First-principles data

PtRh2V (space group Ama2, #40) was studied in PET-OMat-S (machine-learned potential), where its volume equals 14.1 Å³/atom. the CoO3Rb2 (001) surface (space group Cmce, #64) (13.0 Å film) was studied in PBEsol (remark: not the ground state), where its IP equals 3.01 eV. GaScY (space group Pnma, #62) was studied in PET-MAD-S 1.6 (machine-learned potential), where its volume equals 24.1 Å³/atom. Within r2SCAN, the Cs2Sb (010) surface (space group Pnma, #62) (9.5 Å film) is found to have an average nearest-neighbor distance of 3.465 angstrom, a slab thickness between the outermost nuclei of 10.59 angstrom and a shortest interatomic distance of 2.892 angstrom.